Calculated properties

Cu7S4 (space group Pnma) by DFT-r2SCAN -> shear modulus μ 18 GPa, elastic modulus (E) 52 GPa
Yb2NiZnSn2 (space group Pmc21) by DFT-r2SCAN -> shear modulus μ 41 GPa, elastic modulus (E) 103 GPa
Rh (space group C2/m, no. 12) by DFT-r2SCAN -> shear modulus μ 142 GPa, elastic modulus (E) 362 GPa; vs observed: Rh (Fm-3m): shear modulus = 153 GPa; Rh (fcc, Fm-3m): Young's modulus = 386.4 GPa (annealed)
AuGe₇V₁₆O₄₈ (space group P1, no. 1) by r2SCAN+U -> shear modulus μ 81 GPa, elastic modulus (E) 211 GPa
HfSc₂S₄ (space group Cmmm, no. 65) by DFT-PBEsol -> shear modulus μ 56 GPa, elastic modulus (E) 136 GPa
Ag₅Pd₄ (space group I4/mmm, no. 139) by DFT-r2SCAN -> shear modulus μ 44 GPa, elastic modulus (E) 118 GPa
SnZn₂Sr₂Si (space group Pmmn, no. 59) by DFT-r2SCAN -> shear modulus μ 37 GPa, elastic modulus (E) 89 GPa
Mg₄ON₂ (space group Fd-3m, no. 227) by r2SCAN+rVV10 -> shear modulus μ 79 GPa, elastic modulus (E) 193 GPa
ScYSiS (space group Cmcm, no. 63) by DFT-PBEsol -> shear modulus μ 62 GPa, elastic modulus (E) 155 GPa
Cu₂₈SiO₄ (space group P-43m, no. 215) by DFT-r2SCAN -> shear modulus μ 46 GPa, elastic modulus (E) 124 GPa
Zn₃Pt₁₂Ca (space group Im-3m, no. 229) by DFT-r2SCAN -> shear modulus μ 69 GPa, elastic modulus (E) 187 GPa
Li3IrPd4Cd4In4 (space group P4/mmm) by r2SCAN+rVV10 -> shear modulus μ 32 GPa, elastic modulus (E) 86 GPa